First-principles data

Calculations on AsI3 (arsenic triiodide) in No. 148 with DFT (LDA) yield a formation energy of -0.59 eV per atom. In the lab, it shows a formation enthalpy of -58.2 kJ/mol (D0_5, trigonal, 298 K).

Calculations on Sc2InAl3N6 in No. 157 with DFT-PBEsol yield a bulk modulus of 165 GPa.

Calculations on the TiGe2O6 (001) surface in No. 5 (11.6 Å film) with PBEsol+U yield an electron affinity of 4.83 eV.

With DFT-PBE, we obtain for the (100) surface of LuTiO3Cl in C2/m (4.8 Å film) a mean distance to the nearest neighbour of 2.040 Å, a distance between the film's outermost nuclei of 3.170 Å and a shortest distance between two atoms of 1.801 Å.

Calculations on the cristobalite-like germanium diselenide (110) surface in No. 122 (6.1 Å film) with HSE06@PBE yield an ionization energy of 6.05 eV.

Calculations on Fe (iron) in No. 229 with WC yield a density of states within about 0.2 eV of the Fermi level of 0.925 states/eV per atom, a mean Fermi velocity of 4.411 10⁵ m/s, a spin polarisation near the Fermi level of 38.05 % and a largest spin moment on one atom of 2.025 μB. When Fe (Im-3m) is measured, the ordered moment is 2.2 μB (bcc, for Fe, 0 K, neutron diffraction).

Calculations on the BeAgGaS3 (100) surface in No. 2 (14.6 Å film) with DFT-PBE yield a calculated band gap of 0.91 eV.

With PBE+D3(BJ), we obtain for a sheet of CaH4CdO4 in No. 10 (1 layer) an ionization energy of 4.56 eV.

With PBE0@PBE, we obtain for a neutral Se interstitial in W4SSe7 in P3m1 (36-atom cell) a calculated widest gap near the Fermi level of 1.439 eV and a calculated gap between filled and empty levels of 1.439 eV.

Calculations on 2H-TaS2 in P63/mmc with PBE+D3(BJ) yield a lattice constant a of 3.300 Å and a lattice constant c of 11.74 Å. In the lab, it shows a = 3.34 Å (2H).

With DFT-PBEsol, we obtain for neutral interstitial Li in willemite-II silicon nitride (28-atom cell) a largest shift of a host atom of 0.304 Å.

With r2SCAN+SOC, we obtain for Cd substituting for In in Ag6InSn in P4/mmm (1 in 4) a density of states within about 0.4 eV of the Fermi level of 0.290 states/eV per atom.